r2SCAN+rVV10 gives Cu2BeSnTe4(121) (I-4, tetragonal) (remark: may be polar) an E_surf of 0.58 J/m^2.
r2SCAN predicts that Ca6TaO8 (Fm-3m, cubic) (remark: the magnetic order is undecided) has a largest site-resolved magnetic moment of 0.07 μ_B, a saturation magnetic polarisation Js of 0.01 T and an absolute DOS spin polarization at EF of 19 %.
In experiments on Al2S3 (P61), the band gap is 4.1 eV. vdW-DF3-opt2 gives aluminum sulfide (I4_1/amd, tetragonal) a calculated Eg of 1.62 eV.
r2SCAN predicts that CsAg2VSe3S (C2) has a volume of 28.5 A^3/atom.
r2SCAN predicts that Fe3Ga2(105) (I4/mmm, tetragonal) has a work function Φ of 4.68 eV.
r2SCAN predicts that Al3BC3 (P63/mmc) has a magnetization M of 0.00 μB per atom.
HSE06 predicts that Mg2GaPN4 (Pmn2_1, orthorhombic) has a calculated Eg of 4.07 eV.
r2SCAN+U predicts that Sm2MnInO6 (P2_1/c, monoclinic) has an incompressibility of 147 GPa.